Computed values

- MnAsS in P2₁/c, monoclinic: HSE06 hybrid DFT calculated band gap 0.0 eV
- SrBr2·2H2O in C2/c: HSE06 hybrid DFT calculated band gap 5.5 eV
- Ga2SeS2 in Cc: HSE06 hybrid DFT calculated band gap 2.8 eV
- Tl₃CrU₂S₆ in C2/m, monoclinic: HSE06 hybrid DFT calculated band gap 0.4 eV